Computed values

formula & space group & functional & remark & formation energy per atom [eV per atom] \\
\hline
PrMn$_2$CoAl$_2$ & #51 & PBE & - & -0.13 \\
Sc$_3$YIn$_2$N$_6$ & #12 & LDA & - & -1.44 \\
NaNiO2 & P63/mmc & PBE & - & -0.92 \\
GeGa$_2$Te$_4$ & #166 & r²SCAN+rVV10 & doubtful: it includes the strain energy of another functional's geometry & -0.06 \\
BaSrHfNbO$_6$ & #216 & SCAN & doubtful: it includes the strain energy of another functional's geometry & -3.37 \\
AuAsPF & #156 & PET-MAD-S 1.6 (machine-learned potential) & doubtful: it includes the strain energy of another functional's geometry & -0.25 \\
BaNi2AsBi & I4mm & PBEsol & - & -0.48 \\
Cs$_4$AlVP$_4$ & #23 & SevenNet-0 (machine-learned potential) & - & -0.51 \\